When Ba$_{2}$SrPd$_{4}$Bi$_{3}$ in P$\bar{4}$m2, #115 is calculated with r2SCAN+rVV10, the electron occupation of the 5p subshell per barium atom is 6.0, the centre of gravity of the occupied Ba 5p states with respect to the Fermi energy is -13.85 eV, the electron occupation of the 4d subshell per palladium atom is 9.5, the centre of gravity of the occupied Pd 4d states with respect to the Fermi energy is -2.84 eV, the electron occupation of the 6s subshell per bismuth atom is 1.8 and the centre of gravity of the occupied Bi 6s states with respect to the Fermi energy is -11.09 eV.
When Rb$_{2}$LiBaBr$_{5}$ in Cmc2$_{1}$, #36 is calculated with r2SCAN+rVV10, the theoretical energy band gap is 4.71 eV.
When Y$_{3}$Cu$_{8}$In in R3m, #160 is calculated with DFT (r2SCAN), the E$_{form}$ is -0.20 eV/atom.
When MgAg2ZnGa2 in P21/m is calculated with DFT (r2SCAN), the interband part of Im ε(ω) at a photon energy of 3 eV is 12 and the interband part of Im ε(ω) at a photon energy of 5 eV is 3.2.
When CrCoPt$_{2}$ in I4/mmm, #139 is calculated with DFT (r2SCAN), the perceptual lightness L* is 84, the CIELAB red-green coordinate a* is 1, the CIELAB yellow-blue coordinate b* is 6 and the chroma C* is 6.
We ran DFT (r2SCAN) on Ca$_{2}$IrAuN in P4/mmm, #123 (remark: metallic, and in good metals electrons carry most of the heat) and found that its K/G is 1.93, its longitudinal speed of sound is 4.32 km/s, its transverse sound velocity is 2.39 km/s, its mean sound velocity v$_{m}$ is 2.67 km/s, its Debye characteristic temperature is 297 K and its theoretical minimum κ$_{L}$ is 0.71 W/mK.
When GaPO$_{2}$S$_{2}$ in P1, #1 is calculated with DFT (r2SCAN), the ΔE(VB1–VB2) is 0.84 eV.
When AcPt$_{2}$Pb in Pmma, #51 is calculated with DFT (r2SCAN), the average Bader volume per Ac atom is 25.0 Å³, the average Bader volume per Pt atom is 21.6 Å³ and the average Bader volume per Pb atom is 30.4 Å³.
We ran DFT (r2SCAN) on Ca$_{2}$Ni$_{12}$Cu$_{5}$ in R$\bar{3}$m, #166 and found that its calcium electric field gradient (V$_{zz}$) is 1.61 ×10²¹ V/m², its calcium electric field gradient (EFG) asymmetry parameter is 0.00, its magnitude of C$_{Q}$(Ca) is 1.58 MHz and its frequency of the uppermost Ca NQR line is 0.339 MHz.
When NHS2O4F2 in P21 is calculated with r2SCAN+rVV10, the dE_g/dP is 55.7 meV/GPa, the theoretical hydrostatic deformation potential of the gap (dE_g/dlnV) is -0.78 eV, the theoretical hydrostatic deformation potential of the lowest direct gap (dE/d ln V) is -0.74 eV and the B is 14.0 GPa.
When Mn$_{2}$O$_{3}$F in Imma, #74 is calculated with r2SCAN+U, the magnetic moment is 1.17 Bohr magnetons per atom.
We ran DFT (r2SCAN) on ScRhPdSb in F-43m and found that its bulk modulus B$_{0}$ is 147 GPa.
We ran DFT (r2SCAN) on Sc$_{5}$NiAu$_{4}$ in P4/mmm, #123 and found that its interband part of Im ε(ω) at a photon energy of 0.5 eV is 54, its interband part of Im ε(ω) at a photon energy of 0.75 eV is 20, its interband part of Im ε(ω) at a photon energy of 1 eV is 9.1, its interband part of Im ε(ω) at a photon energy of 1.25 eV is 5.3, its interband part of Im ε(ω) at a photon energy of 1.5 eV is 4.8 and its interband part of Im ε(ω) at a photon energy of 2 eV is 5.5.
We ran DFT (r2SCAN) on YMgAl$_{4}$ in Immm, #71 and found that its E$_{form}$ is -0.28 eV/atom.
When Sc$_{2}$MgAg$_{3}$ in P$\bar{3}$m1, #164 is calculated with DFT (r2SCAN), the Drude plasma frequency is 3.73 eV, the √⟨v_F²⟩ is 4.05 ×10⁵ m/s, the ρλ is 15.5 ×10⁻¹⁶ Ω m², the minimum plasma energy ħω_p is 3.70 eV, the ω$_{p}$,max is 3.79 eV and the best-axis ρλ is 15.4 ×10⁻¹⁶ Ω m².
When MgPtCuZn in I$\bar{4}$m2, #119 is calculated with DFT (r2SCAN), the ratio of absorption cross-section to particle volume for a small sphere suspended in water at wavelengths of 400 to 700 nm is 25 μm²/μm³ and the ratio of absorption cross-section to particle volume for a small sphere suspended in water at wavelengths of 700 to 1350 nm is 2.7 μm²/μm³.